We ran DFT-LDA on ThOI₂ in #8 and found that its volume is 27.3 Å³ per atom. When Ta₃Si₄ in #139 is calculated with PET-OMat-S (machine-learned potential), the volume is 15.4 Å³ per atom. When β-silyl rubidium is calculated with PET-OMAD-S (machine-learned potential), the bulk modulus is 11 GPa. We ran BLYP on ordered In₀.₆Ga₀.₂Al₀.₂Sb in #8 and found that its volume is 36.1 Å³ per atom. We ran PBEsol+D3 on ordered In₀.₂₅Ga₀.₂₅Al₀.₅N in #160 and found that its calculated smallest direct gap is 1.150 eV. We ran PET-OMat-S (machine-learned potential) on ordered Hg₀.₇₅Zn₀.₂₅Se₀.₇₅Te₀.₂₅ in #6 (remark: without LO-TO splitting) and found that its highest zone-center phonon frequency is 195 cm⁻¹. We ran WC+SOC on LiCaAs in #129 and found that its calculated band gap is 1.06 eV. When ZrVAs₂ in #186 is calculated with SevenNet-l3i5 (machine-learned potential) (remark: not the ground state; without LO-TO splitting), the highest zone-center phonon frequency is 213 cm⁻¹. When Ti3ZnC2 in P63/mmc is calculated with GGA-PBEsol, the bulk modulus is 157 GPa. When Mg₂YSbO₆ in #148 (at the lattice parameters of Mg₂BiSbO₆) is calculated with r²SCAN, the mean distance to the nearest neighbour is 2.056 Å and the mean distance from the Y site to its 6 nearest neighbours is 2.341 Å. When W₅Ag in #65 (biaxial ε_∥ = +2%, (001) plane) is calculated with r²SCAN (remark: without LO-TO splitting), the highest zone-center phonon frequency is 202 cm⁻¹. When BaP in #12 is calculated with GGA-PBEsol, the bulk modulus is 39 GPa.